crystal & system & method & remark & result \\
\hline
the transition state of the gas-phase reaction HfI4 + SiH(OSiH3)3 → Hf(Si(OSiH3)3)I3 + HI & singlet path; second reactant: a molecular model of a hydride; surface modeled: silica & ωB97X-D3(BJ) & another of the model's groups binds in the highest saddle, which may lie too low & absolute frequency of the imaginary mode 448 cm^-1; d(Hf–O) of the additional bond between the reactants 2.24 Å; Mayer bond order of the additional Hf–O bond between the two reactants 0.37; sum of Hirshfeld charges on the atoms of the first reactant 0.07 e \\
the transition state of the gas-phase silylation SiCl(CH3)3 + Si2H6 → CH3Si(CH3)2SiH3 + SiH3Cl & singlet path & ωB97X-D3(BJ) & - & absolute frequency of the imaginary mode 293 cm^-1; bond length d_Si–Si of the additional intermolecular bond between the reactants 2.86 Å; Mayer bond order (MBO) of the additional Si···Si interaction between the reactants 0.26; sum of Hirshfeld charges on the atoms of the first reactant -0.02 e \\
TS of the addition reaction MoOCl$_4$(g) + H$_2$(g) → MoH(OH)Cl$_4$(g) & reaction path with 2S+1 = 1 & ωB97X-D3(BJ) & - & absolute frequency of the imaginary mode 1830 cm^-1; d(Mo–H) of the additional bond between the reactants 1.83 Å; Mayer bond order of the additional Mo–H bond between the two reactants 0.27; sum of Hirshfeld charges on the atoms of the first reactant -0.14 e \\
transition state of the gas-phase protolysis Ru(dmpd)2 + HCl → Ru(dmpd)Cl + Hdmpd & singlet path, step 1 of 2; Hdmpd: 2,4-dimethyl-1,3-pentadiene, dmpd: 2,4-dimethylpentadienyl & ωB97X-D3(BJ) & - & absolute frequency of the imaginary mode 1018 cm^-1; d(Ru–H) of the additional bond between the reactants 2.00 Å; Mayer bond order of the additional Ru–H bond between the two reactants 0.18; sum of Hirshfeld charges on the atoms of the first reactant 0.40 e \\
the transition state of the gas-phase ligand exchange RhCl3 + Al(C2H5)3 → Rh(C2H5)Cl2 + Al(C2H5)2Cl & singlet path, step 2 of 2 & ωB97X-D3(BJ) & - & absolute frequency of the imaginary mode 146 cm^-1; d(Rh–Al) of the additional bond between the reactants 2.54 Å; Mayer bond order of the additional Rh–Al bond between the two reactants 0.34; rhodium–carbon interatomic distance (shorter additional reactant–reactant bond) 2.36 Å; bond order (Mayer) of the shorter extra rhodium–carbon bond joining the two reactants 0.39; d(Rh–C) of the longer extra bond linking the two reactants 2.62 Å \\
transition structure for the gas-phase conversion of MoO$_2$Br$_2$ and SiH(NH$_2$)$_3$ into MoH(O)$_2$Br and SiBr(NH$_2$)$_3$ & singlet path; second reactant: a molecular model of a hydride on nitride; surface modeled: silicon nitride & ωB97X-V & another of the model's groups binds in the highest saddle, which may lie too low & absolute frequency of the imaginary mode 111 cm^-1; d(Mo–Si) of the additional bond between the reactants 2.89 Å; Mayer bond order of the additional Mo–Si bond between the two reactants 0.28; d(Mo–N) of the additional bond between the reactants 2.40 Å; Mayer bond order of the additional Mo–N bond between the two reactants 0.30; sum of Hirshfeld charges on the atoms of the first reactant -0.22 e \\
transition state of the gas-phase ligand exchange MoO2(acac)2 + AlH3 → MoH(O)2(acac) + AlH2(acac) & singlet path; acac: acetylacetonate & ωB97X-D3(BJ) & - & absolute frequency of the imaginary mode 222 cm^-1; d(Mo–Al) of the additional bond between the reactants 2.82 Å; Mayer bond order of the additional Mo–Al bond between the two reactants 0.24; d(O–Al) of the additional bond between the reactants 1.76 Å; Mayer bond order of the additional O–Al bond between the two reactants 0.89; sum of Hirshfeld charges on the atoms of the first reactant 0.02 e \\
saddle point for the gas-phase WO$_2$Cl$_2$ + CH$_3$OH → WO$_2$(CH$_3$O)Cl + HCl protonolysis reaction & reaction path with 2S+1 = 1 & ωB97X-D3(BJ) & - & absolute frequency of the imaginary mode 643 cm^-1; sum of Hirshfeld charges on the atoms of the first reactant -0.11 e \\